formula & symmetry & case & functional & result \\
\hline
Sn$_4$Ni$_3$Sc$_4$ & #146 & - & r²SCAN & density 6.09 g/cm³; formation energy ΔE$_{cp}$ relative to the most competing phases 305 meV per atom; E$_{coh}$ 4.27 eV/atom; total density of states (TDOS) at E$_F$ 0.61 per eV per atom \\
In$_5$Pt & #140 & non-spin-polarized & r2SCAN+rVV10 & density 9.37 g/cm³; E$_{coh}$ 3.49 eV/atom; total density of states (TDOS) at E$_F$ 0.177 per eV per atom \\
AgGa3As2Se2 & Fmm2 & - & r²SCAN & density 5.42 g/cm³; formation energy ΔE$_{cp}$ relative to the most competing phases 67 meV per atom; E$_{coh}$ 3.20 eV/atom \\
Al$_2$Bi$_5$O$_{12}$ & #12 & - & r²SCAN & density 8.57 g/cm³; formation energy ΔE$_{cp}$ relative to the most competing phases 76 meV per atom; E$_{coh}$ 4.44 eV/atom; total density of states (TDOS) at E$_F$ 0.30 per eV per atom \\
Heusler FeCo$_2$Ge & - & - & r²SCAN & density 8.82 g/cm³; formation energy ΔE$_{cp}$ relative to the most competing phases -23 meV per atom; E$_{coh}$ 4.70 eV/atom; total density of states (TDOS) at E$_F$ 0.15 per eV per atom \\
RhMn$_3$As$_4$ & #10 & - & r²SCAN & density 6.81 g/cm³; formation energy ΔE$_{cp}$ relative to the most competing phases 47 meV per atom; E$_{coh}$ 3.76 eV/atom; total density of states (TDOS) at E$_F$ 0.34 per eV per atom \\
PtThS2 & P3m1 & - & rev-vdW-DF2 & density 8.99 g/cm³; formation energy ΔE$_{cp}$ relative to the most competing phases 283 meV per atom \\
OsB & #187 & - & r²SCAN & density 16.18 g/cm³; formation energy ΔE$_{cp}$ relative to the most competing phases -16 meV per atom; E$_{coh}$ 7.42 eV/atom; total density of states (TDOS) at E$_F$ 0.24 per eV per atom \\
FeNbSb half-Heusler & - & - & r²SCAN & density 8.64 g/cm³; formation energy ΔE$_{cp}$ relative to the most competing phases -19 meV per atom; E$_{coh}$ 4.80 eV/atom \\
Dy$_3$AsS$_2$ & #71 & - & r²SCAN & density 7.86 g/cm³; formation energy ΔE$_{cp}$ relative to the most competing phases 0 meV per atom; total density of states (TDOS) at E$_F$ 0.36 per eV per atom \\
NaAgAl2Se4 & I-4 & - & r²SCAN & density 4.08 g/cm³; formation energy ΔE$_{cp}$ relative to the most competing phases 12 meV per atom; E$_{coh}$ 3.63 eV/atom \\
half-Heusler BiNiSc & - & - & r2SCAN+rVV10 & density 8.78 g/cm³; formation energy ΔE$_{cp}$ relative to the most competing phases -139 meV per atom; E$_{coh}$ 4.60 eV/atom \\